rev-vdW-DF2 gives atomic O on the (110) facet of RhAl terminated by both Al and Rh, precovered with 6.9 Al(CH3) per square nanometre (periodic surface cell of 1.01 square nanometres) (remark: an adsorbed state may be short-lived) a shortest interfacial O–Al bond, adsorbate O to surface Al of 1.75 Å and a shortest interfacial O–Rh bond, adsorbate O to surface Rh of 2.30 Å.